Computed values

The point defect Ti_In in ordered In0.5Al0.5P [P-4m2, no. 115] was studied in r2SCAN meta-GGA, where its Bader charge on Ti for defect charge state q = +1 equals 1.65 e, its Bader charge on Ti for defect charge state q = 0 equals 1.53 e and its Bader charge on Ti for defect charge state q = -1 equals 1.34 e.